Calculated properties

With DD-PBE0 on HSE06 geometries, we obtain for the fluorine-hydrogen pair (F_O–Hᵢ) in monoclinic ZrO₂ in P2₁/c (charge +1, spin 1/2, on the O site with 3 Zr at a mean 2.09 Å, about C1 symmetry, nucleus: Zr with 6 O at 2.11 to 2.21 Å and 1 F at 2.23 Å, with the most spin) (remark: hardly checked against measurements for such a metal; this charge is never the stable one; the orbital term is left out, and may be large; the isotropic part lacks core polarization) an axial hyperfine parameter b of ⁹¹Zr (defined by A∥ = a + 2b) of -13.4 MHz.
With PBEsol on HSE06 geometries, we obtain for a vacancy of Hf in HfZrO4 in Pc (polar orthorhombic phase, Hf and Zr in alternate (001) planes, charge -1, spin 1/2, about C1 symmetry, nucleus: Zr with 7 O at 2.02 to 2.42 Å, 2.42 Å from the atom with the most spin) (remark: the state is in doubt; the isotropic part lacks core polarization) an axial hyperfine parameter b of ⁹¹Zr (defined by A∥ = a + 2b) of -1.81 MHz.